Simulation summary

Q: What does GGA-PBEsol give for CsSbSTe (R3m)?
A: The incompressibility is 34 GPa.

Task: estimate the GGA-PBEsol result for Ir2ZnGa (P4/mmm).
Answer: θ<sub>D</sub> from elastic constants 361.8 K

Q: What does PET-OMat-S (machine-learned potential) give for orthorhombic SnSiGe<sub>2</sub> (Pmm2)?
A: The mean phonon thermal conductivity κ<sub>ph</sub> at a temperature of 300 K is 35.60 W m-1 K-1 and the directionally averaged lattice thermal conductivity at 300 K without isotope scattering is 38.99 W m-1 K-1.

Task: estimate the vdW-DF3-opt2 result for orthorhombic Ca<sub>6</sub>Cu<sub>2</sub>AuBi<sub>3</sub> (Immm).
Answer: ΔH<sub>mix</sub> relative to Ca<sub>2</sub>AuBi (Fm-3m) and Ca<sub>2</sub>CuBi (Fm-3m) 0.044 meV atom⁻¹

Task: estimate the HSE result for TaAl (P21/m).
Answer: average DOS within approximately ±0.2 eV of the Fermi level 0.346 states/eV per atom and Fermi velocity averaged over the Fermi surface 5.451 10⁵ m/s

Task: estimate the PET-OMat-S (machine-learned potential) result for tetragonal WRh<sub>2</sub>Ni (I4/mmm).
Answer: modulus of rigidity (Hill average) 124.6 GPa, polycrystalline Young's modulus (Hill) 323.9 GPa, C<sub>11</sub> 370.8 GPa, C<sub>12</sub> 201.2 GPa, C<sub>13</sub> 220.5 GPa and C<sub>33</sub> 409.4 GPa

Task: estimate the GGA-PBEsol result for tetragonal Hf<sub>3</sub>Pt<sub>2</sub>Au (P4/mmm).
Answer: average DOS within approximately ±0.2 eV of the Fermi level 0.817 states/eV per atom

Task: estimate the r²SCAN result for orthorhombic VB (Pnma) (remark: without LO-TO splitting).
Answer: maximum zone-center phonon frequency (no LO-TO splitting) 794 cm-1

Task: estimate the LDA result for tetragonal InGa<sub>2</sub>AlAs<sub>4</sub> (I-4).
Answer: ΔE<sub>f</sub> -0.3 eV atom⁻¹

Q: What does HSEsol give for TiIrCu (Cmcm)?
A: The volume is 14 Å^3/atom.

Q: What does LDA give for Al2Se3 (R-3m) (remark: doubtful: the gap is so narrow that the bands may be crossed or inverted)?
A: The calculated smallest direct gap is 0.976 eV.
As measured, Al2Se3 (defect wurtzite, P63mc) has a band gap of 3.1 eV (300 K).

Q: What does HISS give for rhombohedral Ga<sub>5</sub>P<sub>3</sub>Sb<sub>2</sub> (R3m) (biaxially strained by +3% in the (11-20) plane, cell otherwise fixed)?
A: The calculated smallest direct gap is 0.291 eV, the strain energy E<sub>s</sub> is 24.42 meV atom⁻¹ and the average in-plane stress (tensile positive) is 5.257 GPa.